wurtzite Al₀.₈₃Sc₀.₁₇N with 8.33% In on the cation sublattice, fully relaxed, one Al₃₆Sc₈In₄N₄₈ SQS, lowest unconstrained polarization switching pathway found for 48 f.u. / DFT (r2SCAN) (remark: not checked against measurements) / energy barrier to polarisation reversal, ΔEb 77.7 meV per formula unit
amorphous gallium zinc oxide with an atomic Ga:Zn ratio of 5:1, Zn atom (bonded to 4 O; to 5 O without the defect; 2.63 Å from the defect) at an O vacancy (charge 0; the missing O was bonded to 2 Ga and 2 Zn; nearest metals Ga at 1.5 Å, Ga at 1.7 Å, Zn at 2.5 Å, Zn at 2.6 Å and Ga at 3.3 Å) / HSE06 on r2SCAN geometries (remark: such values missed their lab check; a learned potential made the glass) / electric quadrupole interaction constant C_Q(⁶⁷Zn) 19.4 MHz
amorphous InGaZnO4 of low density (4.75 g/cm³), O atom (bonded to 1 In, 1 Ga and 1 Zn; 2.49 Å from the defect) at an O vacancy holding one H (charge +1; as H on metal; the missing O was bonded to 2 In, 1 Ga and 1 Zn; nearest metals Zn at 2.1 Å, Ga at 2.2 Å, In at 2.6 Å, In at 2.7 Å and Ga at 3.3 Å) / LAK on r2SCAN geometries (remark: such values missed their lab check; a learned potential made the glass; the sign means little, as η is near 1) / ¹⁷O quadrupolar coupling constant C_Q -4.33 MHz
gas-phase reaction Ru(CO)5 → Ru(CO)4 + CO / a collision-limit estimate on ωB97M(2)//PBE0-D3(BJ) (remark: not checked against measurements) / log10(k∞,max/s⁻¹) at 200 °C 3.3 / log10(k∞,max/s⁻¹) at 300 °C 6.0 / log10(k∞,max/s⁻¹) at 400 °C 7.8
the aqueous conversion of [Fe(C2H7O7P2)(H2O)4]²⁺ (octahedral, sextet, ligand bound by 2 phosphoryl O, protonated at alcohol O and phosphoryl O ×3) to [Fe(C2H7O7P2)(H2O)5]²⁺ (octahedral, sextet, ligand bound by 1 phosphoryl O, protonated at alcohol O and phosphoryl O ×3), balanced by liquid water; ligand, in any protonation state: 1-hydroxyethane-1,1-diphosphonate / LC-ωPBE-D3(BJ)/SMD//B3LYP-D4 with no outer waters (remark: not checked against measurements) / standard Gibbs energy change at 25 °C 9.9 kJ mol⁻¹
baddeleyite-type HfO₂, nitrogen dopant on an oxygen site, q = 0, S = 1/2, 3-fold coordinated O site with a mean Hf–O distance of 2.08 Å, approximate C1 symmetry / r2SCAN on HSE06 geometries (remark: this charge is never the stable one) / sum of Hf atomic spin populations -0.01 electrons / sum of N atomic spin populations 0.82 electrons / sum of O atomic spin populations 0.18 electrons
dissociation of GeCl₃Br into GeCl₃ and Br in the gas phase / r2SCAN-D4//ωB97X-D3(BJ) (remark: not checked against measurements) / D_0 3.12 eV
gaseous FeCl2⁺, sextet, cation of: iron dichloride / ωB97X-D3(BJ) / distance from central Fe to ligand Cl 2.049 Å / chlorine–iron–chlorine angle 141 degrees
CH₃CHCHCCH adsorbate on Mo(321) / rev-vdW-DF2 (remark: this method missed its lab check) / adsorption energy, with more negative values meaning stronger binding -4.62 eV / energy of formation from CH₄(g) and H₂(g) 2.72 eV
bare (110) face of tungsten, reaction Hf(NEtMe)4 → C12H31HfN4* + H* (by C-H scission; Hf(NEtMe)4 = tetrakis(ethylmethylamido)hafnium) at a full inhibitor layer of aniline (bound by aniline → C6H6N* + ½ H2; 2.0 per nm²), less one molecule per cell,, A = 1.48 nm² per cell / rev-vdW-DF2//r2SCAN+rVV10 (remark: not checked against measurements) / energy change of reaction from isolated reactants to adsorbed products -2.18 eV
bond scission in SiH₃Cl* yielding SiH₂Cl* + H* on Si-terminated HfSi(210) (axes chosen so that b < c < a) / harmonic transition-state theory on rev-vdW-DF2 (remark: this method missed its lab check on barriers; it probably has a faster way to split) / decadic logarithm of the forward rate coefficient in s⁻¹ at 200 °C 11.1 / decadic logarithm of the forward rate coefficient in s⁻¹ at 300 °C 11.6 / decadic logarithm of the forward rate coefficient in s⁻¹ at 400 °C 11.9 / log10 of the reverse rate coefficient in s⁻¹ per surface site at 300 °C, for unit coverages of the reacting species 11.0 / log₁₀ of the surface reaction probability per collision from the gas phase at 300 °C 0.0
fluorine interstitial defect in amorphous In-Ga-Zn oxide of metal composition In:Ga:Zn = 2:1:2, fluoride site at q = -1, bond lengths F–Ga 1.95 Å, F–Zn 1.95 and 2.25 Å, Fermi level at the CBM, relative to ½F₂ / HISS (remark: a learned potential made the glass; not checked against measurements; one site in one model; includes a lasting rearrangement of the glass) / defect formation energy E^f[X^q] for q = -1 -2.96 eV
wurtzite Al₀.₇₅Sc₀.₂₅N with 4.17% In on the cation sublattice, stress-free, single Al₃₄Sc₁₂In₂N₄₈ special quasirandom structure, collective polarization reversal through the hexagonal-BN-like intermediate / DFT (PBEsol) (remark: the same calculation in r2SCAN+rVV10 missed its lab check; real films switch at far lower fields) / intrinsic Ec from the steepest slope of the path (forward) 15.7 MV/cm / homogeneous-switching coercive field from the path's steepest slope, backward 14.9 MV/cm
gas-phase dissociation HMe-amd⁺ → Me-amd + H⁺, parent molecule: N,N'-dimethylacetamidine / ωB97M-V//ωB97X-D3(BJ) (remark: not checked against measurements) / 0 K dissociation energy 9.64 eV
wet-etch step in which acid hydrolysis with H₃O⁺(aq) breaks the B-O bond of BF₂-OSi(OH)₃ (model cluster for borosilicate glass), 3 additional explicit water molecules, 1 M etchant, associative mechanism / ωB97M-V/SMD//B3LYP-D4 (remark: this method missed its lab check; probably too high, as the hydronium must stay beside the bond) / Gibbs energy change ΔG for forming the prereaction complex from the separated reactants at 25 °C 31.5 kJ mol⁻¹ / Gibbs free energy of the first transition state (B-O bond formation and H transfer) relative to the separated reactants at 25 °C 33.4 kJ mol⁻¹ / ΔG for forming the first intermediate, an adduct, from the separate reactants at 25 °C 3.8 kJ mol⁻¹ / relative Gibbs energy of the adduct INT2 (25 °C, separated reactants as zero) 13.1 kJ mol⁻¹ / G(product complex) − G(separated reactants) at 25 °C 12.9 kJ mol⁻¹
elementary step SiClN(C(CH₃)(NCH₃))(CH₃)* → SiCl* + Me-amd* on the silicon-terminated (111) surface of CoSi₂, Me-amd: N,N'-dimethylacetamidinate / harmonic transition-state theory on optB88-vdW//rev-vdW-DF2 (remark: the same calculation in rev-vdW-DF2 missed its lab check on barriers) / decadic logarithm of the forward rate coefficient in s⁻¹ at 200 °C 0.3 / decadic logarithm of the forward rate coefficient in s⁻¹ at 300 °C 2.4 / decadic logarithm of the forward rate coefficient in s⁻¹ at 400 °C 4.0 / log10 of the reverse rate coefficient in s⁻¹ per surface site at 300 °C, for unit coverages of the reacting species 5.6
the gas-phase ion-pair formation e⁻ + GaH3(OH2) → GaH2(OH2)⁺ + H⁻ + e⁻ / PBE0-D3(BJ)//ωB97X-D3(BJ) (remark: not checked against measurements) / thermochemical threshold at 0 K 8.60 eV
elementary step Al(C₂H₅)₃* → Al(C₂H₅)₂* + C₂H₅* on CoAl(110) with mixed Al/Co termination / rev-vdW-DF2 (remark: this method puts whole depositions too far uphill) / reaction energy relative to isolated adsorbed species, without coadsorbate interactions -0.58 eV
TiN(100) (clean surface), bis(ethylbenzene)molybdenum adsorbed on a full inhibitor layer of trimethoxy(propyl)silane (bound by Si(nPr)(OMe)3 → SiC5H13O2* + CH3O*; 1.7 per nm²), A = 1.78 nm² per cell / rev-vdW-DF2//r2SCAN+rVV10 (remark: not checked against measurements) / non-dissociative adsorption energy (negative if bound) -0.48 eV
the reaction Mo((CH3)3CN)(NH2)* → Mo((CH3)3CNH)(NH)* on Mo/N-terminated β-Mo2N(001) / harmonic transition-state theory on rev-vdW-DF2 (remark: this method missed its lab check on barriers; the program warned about an electronic state; a much lower path may exist) / decadic logarithm of the forward rate coefficient in s⁻¹ at 200 °C -13.4 / decadic logarithm of the forward rate coefficient in s⁻¹ at 300 °C -8.7 / decadic logarithm of the forward rate coefficient in s⁻¹ at 400 °C -5.5
S2 Ta3 (Aem2, #39), at the r2SCAN equilibrium geometry, lattice constants ordered c < a < b / DFT (PBEsol) (remark: its Fermi surface is small, so slight doping could change this greatly) / ballistic conductance per unit area across the (111) plane 0.0399 ×10¹⁵ S/m²
the gas-phase reaction TaF5 + SiH4 → TaHF4 + SiH3F / ωB97M(2)//PBE0-D3(BJ) (remark: not checked against measurements) / reaction enthalpy change, ΔH_rxn (298 K) 49.6 kJ mol⁻¹
bare C54-phase TiSi₂(001), surface Ti atom (bonded to 8 Si, and to N of the adsorbate; 0.1 Å above the adsorbate-free surface's top heavy atom) beside intact adsorbed SiMe2(NMe2)2, surface concentration Γ = 0.64 nm⁻² / r2SCAN+rVV10 (remark: the thin slab distorts; the surface is metastable, as it has a lower form) / min. Ti-Si bond distance 2.57 Å / largest bond length d(Ti–Si) 2.98 Å / r(Ti_surf–N_ads) 2.47 Å
bare Si(100) in the p(2×2) buckled-dimer reconstruction, surface Si atom (bonded to 4 Si; 1.0 Å below the adsorbate-free surface's top heavy atom; one of 2 alike) beside intact adsorbed SOCl2, surface concentration Γ = 0.85 nm⁻² / r2SCAN+rVV10 (remark: at best metastable, as a reacted form is lower; a bond of the surface opens) / shortest Si–Si bond length 2.29 Å / longest Si–Si bond 2.50 Å